Computed values

[transition-state theory on RPBE with PBEsol's prefactor] isolated Ti adatom at the B-type step (triangular microfacet) on Hf(0001) (remark: the same calculation in r2SCAN+rVV10 missed its lab check on barriers; functionals disagree on its spin): hop-over (roll-over) step-descent rate per path at 25 °C = 2.9e-07 s⁻¹, hop-over (roll-over) step-descent rate per path at 100 °C = 0.0017 s⁻¹, hop-over (roll-over) step-descent rate per path at 250 °C = 34 s⁻¹, hop-over (roll-over) step-descent rate per path at 400 °C = 8100 s⁻¹
[transition-state theory on r2SCAN+rVV10] lone Mg adatom at a square-microfaceted A step on Ir(111) (remark: this method missed its lab check on barriers): hop-over (roll-over) step-descent rate per path at 25 °C = 1.9e+09 s⁻¹, hop-over (roll-over) step-descent rate per path at 100 °C = 8.3e+09 s⁻¹, hop-over (roll-over) step-descent rate per path at 250 °C = 4.4e+10 s⁻¹, hop-over (roll-over) step-descent rate per path at 400 °C = 1.1e+11 s⁻¹
[transition-state theory on PBEsol with r2SCAN+rVV10's prefactor] a single Ni adatom at an A step (with a square microfacet) of Re(0001) (remark: the same calculation in r2SCAN+rVV10 missed its lab check on barriers): hop-over (roll-over) step-descent rate per path at 25 °C = 11 s⁻¹, hop-over (roll-over) step-descent rate per path at 100 °C = 2300 s⁻¹, hop-over (roll-over) step-descent rate per path at 250 °C = 1e+06 s⁻¹, hop-over (roll-over) step-descent rate per path at 400 °C = 2.9e+07 s⁻¹
[transition-state theory on RPBE with r2SCAN+rVV10's prefactor] lone Ni adatom at a square-microfaceted A step on Cu(111) (remark: the same calculation in r2SCAN+rVV10 missed its lab check on barriers): hop-over (roll-over) step-descent rate per path at 25 °C = 9.4 s⁻¹, hop-over (roll-over) step-descent rate per path at 100 °C = 1900 s⁻¹, hop-over (roll-over) step-descent rate per path at 250 °C = 760000 s⁻¹, hop-over (roll-over) step-descent rate per path at 400 °C = 2.1e+07 s⁻¹
[transition-state theory on r2SCAN+rVV10 with PBEsol's prefactor] single In adatom at a densely packed step edge of Rh(100) (remark: this method missed its lab check on barriers; the program warned about an electronic state; the slab's magnetism may be an artefact): hop-over (roll-over) step-descent rate per path at 25 °C = 0.057 s⁻¹, hop-over (roll-over) step-descent rate per path at 100 °C = 34 s⁻¹, hop-over (roll-over) step-descent rate per path at 250 °C = 48000 s⁻¹, hop-over (roll-over) step-descent rate per path at 400 °C = 2.7e+06 s⁻¹
[transition-state theory on r2SCAN+rVV10] single Ru adatom at a densely packed step edge of Au(100) (remark: this method missed its lab check on barriers; the adatom is metastable, as it's lower once it enters or rearranges the surface): hop-over (roll-over) step-descent rate per path at 25 °C = 2.6e-10 s⁻¹, hop-over (roll-over) step-descent rate per path at 100 °C = 7.6e-06 s⁻¹, hop-over (roll-over) step-descent rate per path at 250 °C = 0.96 s⁻¹, hop-over (roll-over) step-descent rate per path at 400 °C = 650 s⁻¹
[transition-state theory on r2SCAN+rVV10 with PBEsol's prefactor] isolated Sn adatom at the B-type step (triangular microfacet) on Pd(111) (remark: this method missed its lab check on barriers; the slab's magnetism may be an artefact): hop-over (roll-over) step-descent rate per path at 25 °C = 1.5 s⁻¹, hop-over (roll-over) step-descent rate per path at 100 °C = 400 s⁻¹, hop-over (roll-over) step-descent rate per path at 250 °C = 230000 s⁻¹, hop-over (roll-over) step-descent rate per path at 400 °C = 7.7e+06 s⁻¹
[transition-state theory on PBEsol with r2SCAN+rVV10's prefactor] isolated Ti adatom at the B-type step (triangular microfacet) on Al(111) (remark: the same calculation in r2SCAN+rVV10 missed its lab check on barriers; the adatom is metastable, as it's lower once it enters or rearranges the surface; functionals disagree on its spin): hop-over (roll-over) step-descent rate per path at 25 °C = 0.83 s⁻¹, hop-over (roll-over) step-descent rate per path at 100 °C = 270 s⁻¹, hop-over (roll-over) step-descent rate per path at 250 °C = 200000 s⁻¹, hop-over (roll-over) step-descent rate per path at 400 °C = 7.9e+06 s⁻¹
[transition-state theory on RPBE] a single Ni adatom at a B step (with a triangular microfacet) of Co(0001) (remark: the same calculation in r2SCAN+rVV10 missed its lab check on barriers): hop-over (roll-over) step-descent rate per path at 25 °C = 1300 s⁻¹, hop-over (roll-over) step-descent rate per path at 100 °C = 92000 s⁻¹, hop-over (roll-over) step-descent rate per path at 250 °C = 1.2e+07 s⁻¹, hop-over (roll-over) step-descent rate per path at 400 °C = 1.8e+08 s⁻¹